Computed values

With HSE06 ΔSCF on r2SCAN geometries, we obtain for the nearest metal to an H on metal at an O vacancy holding one H (charge -1; with two electrons trapped on metals) in amorphous Ga-Zn oxide (Ga:Zn = 1:5) (remark: not checked against measurements; a learned potential made the glass; without the cell's charged background, about 0.2 eV higher per unit of positive charge; some sites may ionize in a larger cell; some sites aren't minima in HSE06; most sites are probably less stable than at charge +1) a Zn 2p ⟨ΔE_b⟩ over 19 Zn sites (zero at the mean Zn binding energy of the film without defects) of 0.05 eV, a Zn 2p CLS (min. of 19 Zn sites, site BE minus average Zn BE in the defect-free film) of -0.50 eV, a Zn 2p binding energy minus its mean over Zn atoms in the defect-free film, highest of 19 sites where the atom in question is Zn of 0.44 eV, a chemical shift of the Zn 2p binding energy with respect to its average in the defect-free film, averaged over the 4 Zn atoms bound to 2 O and 1 H of 0.21 eV and a chemical shift of the Zn 2p binding energy with respect to its average in the defect-free film, averaged over the 14 Zn atoms bound to 3 O and 1 H of 0.01 eV.